compound  space group  system  functional  remark  E_b (positive if bound) [eV]
Cu  Fm-3m  Si-B pair (Si on Cu's site and interstitial B), 108-site supercell, 3.31 Å apart, sharing 3 host neighbours, B beside 6 Cu  RPBE on rescaled r²SCAN geometries  not checked against measurements; the lone B has another site of nearly the same energy  -0.067
Al  Fm-3m  Si-F pair (Si on Al's site and F off-centre on a vacant Al site), 108-site supercell, 2.59 Å apart, on lattice sites 2.82 Å apart, sharing no host neighbours, F beside 2 Al  RPBE on rescaled r²SCAN geometries  the same calculation in r2SCAN missed its lab check on indium's pairs in Cu and Ag; takes r2SCAN's k-mesh correction, which is too large for this functional; may include binding to the vacancy beside F  -0.046